Computed values

Formula & Symmetry & Method & Result \\
\hline
potassium manganese fluoride KMnF$_{4}$ & P2$_{1}$/c & r2SCAN+U & ρ 3.28 g cm⁻³; E$_{hull}$ (compound itself excluded from the hull) -17 meV/atom \\
KPrO2 & R-3m & r2SCAN+rVV10 & ρ 4.92 g cm⁻³; E$_{hull}$ (compound itself excluded from the hull) -123 meV/atom \\
iron nickel silicide FeNiSi$_{2}$ & Fm$\bar{3}$m & r2SCAN meta-GGA & ρ 6.53 g cm⁻³; cohesion energy 4.87 eV atom⁻¹; Fermi-level density of states 0.23 per eV per atom \\
Cs3TaS4 & Cmc21 & r2SCAN meta-GGA & ρ 3.92 g cm⁻³; E$_{hull}$ (compound itself excluded from the hull) 39 meV/atom; cohesion energy 4.24 eV atom⁻¹ \\
MnPtO4 & Fdd2 & r2SCAN+U & ρ 8.68 g cm⁻³; E$_{hull}$ (compound itself excluded from the hull) 14 meV/atom \\
filled skutterudite LaRu$_{4}$As$_{12}$ & - & r2SCAN meta-GGA & ρ 7.67 g cm⁻³; E$_{hull}$ (compound itself excluded from the hull) -20 meV/atom; cohesion energy 4.30 eV atom⁻¹; Fermi-level density of states 0.40 per eV per atom \\
sodium copper sulfide NaCu$_{3}$S$_{3}$ & P$\bar{6}$m2 & DFT (PBEsol) & ρ 4.43 g cm⁻³; Fermi-level density of states 0.65 per eV per atom \\
potassium chromium sulfide K$_{3}$Cr$_{4}$S$_{8}$ & R$\bar{3}$m & r2SCAN meta-GGA & ρ 3.13 g cm⁻³; E$_{hull}$ (compound itself excluded from the hull) 154 meV/atom; cohesion energy 3.72 eV atom⁻¹; Fermi-level density of states 0.37 per eV per atom \\